Simulation summary

formula	symmetry	case	theory	remark	result
Sc2Ba2O5	P4/mmm	P = 6 GPa	DFT-PBEsol	-	lowest optical phonon frequency at Γ (imaginary shown as negative) 90.88 cm⁻¹
Ga3PdIr2	P4/mmm	sheared by +3% between the [100] and [001] axes	DFT-PBEsol	-	electronic density of states near the Fermi level (within about 0.2 eV) 0.243 states/eV per atom; elastic strain energy 1.842 meV atom⁻¹; shear stress τ 1.574 GPa
CdAs2	I4122	uniaxial strain ∥ [110]: -0.8%	DFT-PBEsol	-	lowest optical phonon frequency at Γ (imaginary shown as negative) 49.94 cm⁻¹; average lattice thermal conductivity at 300 K 3.035 W/(m·K); 300 K lattice thermal conductivity (LTC) transverse to the c axis 2.226 W/(m·K); c-axis component of the lattice thermal conductivity tensor at 300 K 4.653 W/(m·K); orientation-averaged phonon thermal conductivity at 300 K for isotopically pure material 3.051 W/(m·K)
Ga3In3NAs5	Pmm2	-	DFT-PBEsol	-	atomic volume 23.0 Å^3/atom
CuGd3O6	P-1	-	DFT-r2SCAN	doubtful	direction-averaged hole mass mh (harmonic mean) 1.377 m_0
BiYLi2Te4	P2/m	-	DFT-PBEsol	-	static k value 39.2
Ga2Ru	Fddd	P = 9 GPa	PBEsol+DMFT	-	largest local d moment surviving at long times in the paramagnet 0.039 μB; largest instantaneous d-shell magnetic moment 1.447 μB
Zn2PtPd3Sc4	Cm	-	DFT-PBEsol	-	electronic density of states near the Fermi level (within about 0.4 eV) 0.674 states/eV per atom; G_VRH 39.91 GPa; VRH Young's modulus 108.0 GPa; highest Γ-point phonon frequency of the simulation cell 267.0 cm⁻¹; formation energy referenced to the Immm phases of Sc2Pd2Zn and Sc2Pt2Zn -4.076 meV atom⁻¹; VRH Poisson's ratio 0.353